Computed values

the (110) InSrBa surface in F4̄3m (5.8 Å film) was studied in r2SCAN meta-GGA, where its DOS within ~0.2 eV of EF equals 1.701 states/eV per atom.